Computed values

We ran r²SCAN on NbCo5 (space group F-43m) and found that its net spin moment is 1.27 μB/atom.

We ran r²SCAN on Sc₅HfAg₄ (space group P4/mmm, tetragonal) and found that its volume-normalized absorption cross section of a small nanosphere in water (400–700 nm) is 26 μm²/μm³ and its volume-normalized absorption cross section of a small nanosphere in water (700–1350 nm) is 7.9 μm²/μm³.

We ran r²SCAN on MgCr₂Pd₉ (space group P4/mmm, tetragonal) and found that its net spin moment is 0.00 μB/atom.

We ran r2SCAN shifted to the HSE06 gap on monoclinic Ba₂CuSi₂O₇ and found that its long-wavelength refractive index is 1.68, its electronic dielectric constant is 2.84, its real part of the complex refractive index at 589 nm is 1.71, its long-wavelength refractive-index anisotropy is 0.027, its Δn(589 nm) is 0.036 and its νd is 45.

When RuRh₅Pt₂ (space group I4/mmm, tetragonal) is calculated with r²SCAN, the plasma frequency is 6.88 eV, the rms electron group velocity at EF is 4.77 ×10⁵ m/s, the resistivity–mean free path product (ρλ) is 5.34 ×10⁻¹⁶ Ω m², the minimum plasma frequency is 6.05 eV, the plasma frequency along the direction where it is highest is 7.26 eV and the ρλ product along the best axis is 4.81 ×10⁻¹⁶ Ω m².

We ran r²SCAN on Ru₅Al₄Sn (space group P4/mmm, tetragonal) and found that its zz component of the Sn electric-field-gradient tensor in its principal axis system is -2.28 ×10²¹ V/m² and its ηQ(Sn) is 0.00.

When CsCoCl₃ (space group P6₃/mmc, hexagonal) is calculated with r2SCAN+U+rVV10, the G is 12.0 GPa, the Young modulus is 30.5 GPa, the Poisson's ratio ν is 0.27, the mass density is 3.75 g/cc, the bulk modulus B is 21.9 GPa and the elastic anisotropy (universal index) is 0.94.

We ran r2SCAN+U+rVV10 on Ca2NiO3Br (space group P4/nmm) and found that its heat of formation is -2.25 eV atom⁻¹.

We ran r²SCAN on MnRuPtZn (space group F4̄3m, cubic) and found that its bulk modulus is 198 GPa.

When Mg₄PtAu (space group P4/mmm, tetragonal) is calculated with r²SCAN, the plasma frequency is 6.27 eV, the rms electron group velocity at EF is 9.44 ×10⁵ m/s, the resistivity–mean free path product (ρλ) is 12.9 ×10⁻¹⁶ Ω m², the minimum plasma frequency is 6.25 eV, the plasma frequency along the direction where it is highest is 6.28 eV and the ρλ product along the best axis is 12.6 ×10⁻¹⁶ Ω m².

We ran r²SCAN on AuInSn (space group Pnma, orthorhombic) and found that its reflectance at a wavelength of 450 nm is 68 %, its reflectance at a wavelength of 550 nm is 77 %, its reflectance at a wavelength of 633 nm is 75 % and its reflectance at a wavelength of 650 nm is 74 %.

When YCl4 (space group C2/m) is calculated with r2SCAN+rVV10, the electron effective mass m* is 2.90 m0.

We ran r²SCAN on PtAu2Zn3 (space group C2/c) and found that its mean ε2 over 800–2500 nm (interband only, no Drude term) is 23.

We ran r²SCAN on YAg2Si2 (space group I4/mmm) and found that its mean atomic volume is 18.4 Å3/atom.

We ran r²SCAN on IrPd₂Al₄ (space group Cmmm, orthorhombic) and found that its elastic modulus c44 is 80.2 GPa, its elastic modulus c55 is 78.7 GPa and its elastic modulus c66 is 100 GPa.

When CrMn₂Fe₅ (space group I4/mmm, tetragonal) is calculated with r²SCAN, the unscreened free-carrier plasma energy ħω_p is 4.02 eV, the lowest bulk plasmon energy is 9.00 eV, the Q_LSP (−ε′/ε″) at 633 nm is 0.23, the solar absorptivity of the opaque material is 38 %, the VLT (10 nm film) is 24 % and the width of the energy range where the principal components of Re ε differ in sign is 0.00 eV.

When Ba₃Pt₂Ga₂ (space group Immm, orthorhombic) is calculated with r²SCAN, the Ba 5d PDOS at EF (states/eV/Ba atom) is 0.56, the Pt 5d PDOS at EF (states/eV/Pt atom) is 0.21, the Ga 4s PDOS at EF (states/eV/Ga atom) is 0.048 and the Ga 4p PDOS at EF (states/eV/Ga atom) is 0.65.

We ran HSE on C₃H₁₁Br₃InNSi (space group P2₁/c, monoclinic) and found that its calculated Eg^dir is 4.72 eV and its calculated band gap including spin-orbit coupling is 4.64 eV.

We ran r2SCAN+rVV10 on PrHIBr (space group P3̄m1, trigonal) and found that its basal-plane hole effective mass is 1.3 m0 and its effective hole mass along the crystallographic c axis is 2.6 m0.

When RbK₃As₂O₅ (space group Cm, monoclinic) is calculated with r2SCAN + SOC, the r2SCAN band gap with spin-orbit coupling is 3.75 eV.

When HfTa3Fe8 (space group R3m) is calculated with r²SCAN, the average Bader charge of Hf is 1.43 e, the average Bader charge of Ta is 0.78 e and the average Bader charge of Fe is -0.47 e.

We ran r²SCAN on TaNiRh (space group P63/mmc) and found that its plasma frequency is 2.63 eV, its rms electron group velocity at EF is 3.81 ×10⁵ m/s, its resistivity–mean free path product (ρλ) is 31.5 ×10⁻¹⁶ Ω m², its minimum plasma frequency is 2.27 eV, its plasma frequency along the direction where it is highest is 2.80 eV and its ρλ product along the best axis is 29.9 ×10⁻¹⁶ Ω m².

We ran HSE on CeLuCu₂O₂S₂ (space group P4mm, tetragonal) and found that its highest Ce on-site moment magnitude within atom-centered spheres is 0.92 Bohr magnetons.

We ran r²SCAN on YNiIr2B2 (space group Cmmm) and found that its mean atomic volume is 12.6 Å3/atom.

When La₂Rh₄AgSb₃ (space group P4̄m2, tetragonal) is calculated with r²SCAN, the ρλ product along the least favorable axis is 47.7 ×10⁻¹⁶ Ω m².

When CaPtNpO₆ (space group P3̄1c, trigonal) is calculated with r²SCAN, the mean Bader basin volume V_Bader of Ca is 12.2 Å3, the mean Bader basin volume V_Bader of Pt is 12.5 Å3, the mean Bader basin volume V_Bader of Np is 14.1 Å3 and the mean Bader basin volume V_Bader of O is 14.3 Å3.

When SrRhCd2 (space group Cmcm) is calculated with r²SCAN, the real permittivity ε′ at 633 nm is -8.4 and the imaginary permittivity ε″ at 633 nm is 14.

When BaMnAgP (space group P4/nmm, tetragonal) is calculated with r²SCAN, the color coordinate L* is 64, the a* value is 1, the CIELAB yellow-blue coordinate b* is -3 and the C* (CIELAB color) is 3.

We ran HSE on RbLiTiS₃ (space group C2/c, monoclinic) and found that its calculated Eg^dir is 2.14 eV and its calculated band gap including spin-orbit coupling is 2.14 eV.

We ran r2SCAN+rVV10 on SiTe2 (space group I-42d) and found that its electron effective mass m* is 0.50 m0.

We ran r2SCAN+rVV10 on RbNa₃Ca₄Br₁₂ (space group Im3̄, cubic) and found that its electron effective mass m* is 0.36 m0.

We ran r²SCAN on Hf3Fe2Ru (space group P4/mmm) and found that its largest spin magnetic moment in an atom-centered sphere is 1.11 Bohr magnetons.